One NO molecule in non-crystalline As₂Se₃ (saddle-point configuration at one amorphous cell's bottleneck, nearest atom 1.83 Å from the bottleneck center in the gas-free matrix, minimum penetrant–matrix distance N–Se 2.56 Å) was studied in r²SCAN+rVV10 (remark: a learned potential made the glass; the search can miss sites where the gas takes an electron or reacts; a lower path may be missing), where its QTAIM charge of the molecule equals -0.25 e, its ratio of the molecule's spin magnetic moment to its gas-phase value equals 0.91, its intramolecular bond length equals 1.185 Å, its max. glass-atom displacement equals 1.18 Å and its E_strain (glass) equals 0.67 eV. Within r²SCAN+rVV10, one H2 molecule in amorphous GeO2 (at one cell's lowest site, centred 2.91 Å from the nearest atom of the undisturbed glass, closest contact H to O 2.69 Å, at rest) (remark: a learned potential made the glass) is found to have a QTAIM charge of the molecule of 0.01 e, an intramolecular bond length of 0.747 Å, a max. glass-atom displacement of 0.06 Å and an E_strain (glass) of 0.01 eV. One NH3 molecule in amorphous Si₄₄O₆₆ cell representing SiOₓ at x = 1.5 (static structure, most stable location in one simulation box, center-to-nearest-atom distance in undisturbed glass: 2.45 Å, shortest contact: N···Si 2.10 Å) was studied in r²SCAN+rVV10 (remark: the glass is a bond-switching model), where its QTAIM charge of the molecule equals 0.05 e, its longest molecular bond length equals 1.026 Å, its max. glass-atom displacement equals 0.33 Å and its E_strain (glass) equals 0.63 eV. One H2O molecule in non-crystalline GeS₂ (saddle-point configuration at one amorphous cell's bottleneck, nearest atom 2.45 Å from the bottleneck center in the gas-free matrix, minimum penetrant–matrix distance H–S 2.22 Å) was studied in r²SCAN+rVV10 (remark: a learned potential made the glass), where its QTAIM charge of the molecule equals -0.05 e, its longest molecular bond length equals 0.976 Å, its max. glass-atom displacement equals 0.76 Å and its E_strain (glass) equals 0.33 eV.